Within r2SCAN-D4//ωB97X-D3(BJ), the association complex formed by AlH(C₂H₅)(CH₃) and Zn(C₂H₅)₂ in the gas phase before they exchange ligands to yield AlH(C₂H₅)₂ and Zn(C₂H₅)(CH₃) (spin-zero state) (remark: not checked against measurements) is found to have a relative enthalpy at 298 K (vs. separated reactants) of -100.9 kJ mol⁻¹.
Within PBE0-D3(BJ)//ωB97X-D3(BJ), the pre-reaction complex of the gas-phase oxidative addition PtCl₂(CO) + PH₃ → PtH(PH₂)Cl₂(CO) (spin-zero state) (remark: not checked against measurements) is found to have a relative enthalpy at 298 K (vs. separated reactants) of -201.7 kJ mol⁻¹.
Within PW6B95-D3(BJ)//ωB97X-D3(BJ), the association complex formed by Sc(C₂H₅)₂Cl and Zn(C₂H₅)₂ in the gas phase before they exchange ligands to yield Sc(C₂H₅)₃ and Zn(C₂H₅)Cl (spin-zero state) (remark: not checked against measurements) is found to have a relative enthalpy at 298 K (vs. separated reactants) of -110.6 kJ mol⁻¹.
the product complex of the gas-phase ligand exchange RhF6 + SiH3N(CH3)2 → Rh(N(CH3)2)F5 + SiH3F (quartet) was studied in PBE0-D3(BJ)//ωB97X-D3(BJ) (remark: not checked against measurements), where its relative enthalpy at 298 K (vs. separated reactants) equals -341.1 kJ mol⁻¹.
the reactant complex of the gas-phase protolysis WOCl4 + CH3SH → WO(CH3S)Cl3 + HCl (singlet) was studied in r2SCAN-D4//ωB97X-D3(BJ) (remark: not checked against measurements), where its relative enthalpy at 298 K (vs. separated reactants) equals -53.6 kJ mol⁻¹.
the product complex of the gas-phase silylation Pt(acac)2 + SiH2Cl2 → Pt(SiHCl2)(acac) + Hacac (singlet; Hacac: acetylacetone (enol), acac: acetylacetonate) was studied in ωB97M-V//ωB97X-D3(BJ) (remark: not checked against measurements), where its relative enthalpy at 298 K (vs. separated reactants) equals -46.7 kJ mol⁻¹.
the reactant complex of the gas-phase ligand exchange NbCp(CO)4 + AlH3 → NbH(CO)4 + AlH2Cp (spin-zero state) was studied in PBE0-D3(BJ)//ωB97X-D3(BJ) (remark: not checked against measurements), where its relative enthalpy at 298 K (vs. separated reactants) equals -38.4 kJ mol⁻¹.
the reactant complex (RC) for Al(N(CH₃)₂)3 + F → Al(CH₃NCH₂)(N(CH₃)₂)2 + HF, a gas-phase abstraction (S = 1/2) was studied in r2SCAN-D4//ωB97X-D3(BJ) (remark: not checked against measurements), where its relative enthalpy at 298 K (vs. separated reactants) equals -461.5 kJ mol⁻¹.
the product complex for the gas-phase ligand-exchange reaction Hf(CH₃)₂F₂ + Al(CH₃)₃ → Hf(CH₃)₃F + Al(CH₃)₂F (spin-zero state) was studied in r2SCAN-D4//ωB97X-D3(BJ) (remark: not checked against measurements), where its relative enthalpy at 298 K (vs. separated reactants) equals -78.6 kJ mol⁻¹.
Within r2SCAN-D4//ωB97X-D3(BJ), the reactant complex of the gas-phase abstraction Ga(CH3)3 + NH2 → Ga(CH2)(CH3)2 + NH3 (doublet) (remark: not checked against measurements) is found to have a relative enthalpy at 298 K (vs. separated reactants) of -99.7 kJ mol⁻¹.
Within PBE0-D3(BJ)//ωB97X-D3(BJ) (ωB97X-V for some structures), an intermediate of the gas-phase ligand exchange Mo(N(CH3)2)4 + AlH3 → MoH(N(CH3)2)3 + AlH2(N(CH3)2) (in the singlet state, with the new bonds and those yet to be cleaved) (remark: not checked against measurements) is found to have a relative enthalpy at 298 K (vs. separated reactants) of -166.4 kJ mol⁻¹.
the product complex of the gas-phase protolysis Co(Me-amd)2 + HCl → Co(Me-amd)Cl + HMe-amd (quartet; HMe-amd: N,N'-dimethylacetamidine, Me-amd: N,N'-dimethylacetamidinate) was studied in r2SCAN-D4//ωB97X-D3(BJ) (remark: not checked against measurements), where its relative enthalpy at 298 K (vs. separated reactants) equals -161.2 kJ mol⁻¹.
Within PW6B95-D3(BJ)//ωB97X-D3(BJ), the reactant complex of the gas-phase oxidative addition Ru(C2H5)Cp(CO) + PH3 → RuH(C2H5)(PH2)Cp(CO) (spin-zero state) (remark: not checked against measurements) is found to have a relative enthalpy at 298 K (vs. separated reactants) of -103.1 kJ mol⁻¹.
Within r2SCAN-D4//ωB97X-D3(BJ), the product complex of the gas-phase silylation NbH3Cp2 + SiH4 → NbH3(SiH3)Cp + CpH (spin-zero state) (remark: not checked against measurements) is found to have a relative enthalpy at 298 K (vs. separated reactants) of 54.8 kJ mol⁻¹.
an intermediate of the gas-phase ligand exchange Ta(N(CH3)2)5 + Al(CH3)3 → Ta(N(CH3)2)4(CH3) + Al(N(CH3)2)(CH3)2 (in the singlet state, with the new bonds and those yet to be cleaved) was studied in r2SCAN-D4//ωB97X-D3(BJ) (remark: not checked against measurements), where its relative enthalpy at 298 K (vs. separated reactants) equals -75.7 kJ mol⁻¹.